crystal  method  shortest bond from adsorbate C to surface Ir [Å]  longest C-C bond length within the adsorbate [Å]  C-H bond length within the adsorbate [Å]
CHCHCHC_ads on iridium (111)  rev-vdW-DF2  1.99  1.50  1.10